nitrogen on the oxygen site near the interface of a-SiO₂ on a-InGaZnO₄, distance from interface 1 into the amorphous InGaZnO₄: 1.3 Å
functional: hybrid DFT (HSE06)
remark: one site in one model; the glass itself may hold the carrier; includes a wider rearrangement of the stack; an unsure charge correction; this method missed its lab check
E(+5/0) − E_V, with E_V of amorphous InGaZnO₄: 2.22 eV
E(+5/-1) − E_V, with E_V of amorphous InGaZnO₄: 2.21 eV

V_O near the a-Al₂O₃/a-InGaZnO₄ interface, distance from interface 2 into the amorphous InGaZnO₄: 2.5 Å
functional: HISS
remark: one site in one model; one charge is only metastable; the defect moves or rebonds away from this site; a lower state of another sort isn't counted; a nearby site is lower; a lower structure may be missing; the same calculation in HSE06 missed its lab check
E(+2/+1) − E_V, with E_V of amorphous InGaZnO₄: 5.41 eV